First-principles data

According to r²SCAN, Sr2YPtO6 (Fm-3m) has an absorptive part of the interband relative permittivity at 0.5 eV of 1.5, an absorptive part of the interband relative permittivity at 0.75 eV of 0.31, an absorptive part of the interband relative permittivity at 1 eV of 0.13, an absorptive part of the interband relative permittivity at 1.25 eV of 0.10, an absorptive part of the interband relative permittivity at 1.5 eV of 0.28 and an absorptive part of the interband relative permittivity at 2 eV of 1.2.

At the r²SCAN level, UBe13 (Fm-3c, cubic) shows a DOS at E_F with SOC of 0.24 per eV per atom.

At the r2SCAN+rVV10 shifted to the HSE06 gap level, Ba2ThMg2Bi4 (C2/m, monoclinic) shows a calculated absorption edge offset above E_g of 0.23 eV, a direct absorption onset at α = 10 μm⁻¹ of 1.43 eV, an α_dir(589 nm) of 33 per μm and a η_max of an ideal 0.5 μm thick solar cell (direct transitions only) of 1.8 %.

According to r²SCAN, MgAg4Ga3 (C2/m, monoclinic) has an unscreened Drude plasma energy of 7.83 eV, a minimum unscreened plasma energy over polarizations of 7.65 eV, an energy of the lowest plasmon mode of 10.86 eV, a −Re(ε)/Im(ε) at a wavelength of 633 nm of 1.7, an opaque-surface solar absorptance α_sol of 17 % and a visible light transmittance of a 10 nm film of 26 %.

According to HSE06, C12H8CoN4 (C2/c, monoclinic) has a calculated VBM–CBM gap of 3.68 eV.

At the r²SCAN level, Cu2Ga (P-62m, hexagonal) shows a wavelength of the reflectance dip of 570 nm and a dip reflectivity R_dip of 53 %.

At the r2SCAN+rVV10 level, C8H13ClN2O4Pd (P21/m, monoclinic) shows a mean atoms-in-molecules (AIM) basin volume for N of 18.2 Å³, a mean atoms-in-molecules (AIM) basin volume for H of 6.2 Å³, a mean atoms-in-molecules (AIM) basin volume for Pd of 21.5 Å³, a mean atoms-in-molecules (AIM) basin volume for C of 10.3 Å³, a mean atoms-in-molecules (AIM) basin volume for O of 17.1 Å³ and a mean atoms-in-molecules (AIM) basin volume for Cl of 5.4 Å³.

According to r²SCAN, RhPt5 (P4/mmm, tetragonal) has a D(E_F) of 1.47 per eV per atom.

At the HSE06 level, ordered LiHf0.5Ti0.5IrGe (P-4m2, tetragonal) shows a calculated minimum direct band gap of 2.28 eV, a calculated E_g^SOC of 1.82 eV and a calculated minimum vertical band gap in the presence of SOC of 2.28 eV.

According to r²SCAN, Ba3W2O9 (R-3c) has a Bader partial charge averaged over Ba sites of 1.65 e, a Bader partial charge averaged over W sites of 3.02 e and a Bader partial charge averaged over O sites of -1.22 e.

According to r²SCAN, SrMg2Ni2 (I4/mmm, tetragonal) has a mean atoms-in-molecules (AIM) basin volume for Sr of 19.4 Å³, a mean atoms-in-molecules (AIM) basin volume for Mg of 8.3 Å³ and a mean atoms-in-molecules (AIM) basin volume for Ni of 32.5 Å³.

At the r²SCAN level, Y2Au3Sn2 (R-3m, rhombohedral) shows an ε′(633 nm) of -3.1 and an imaginary dielectric function ε_2(633 nm) of 25.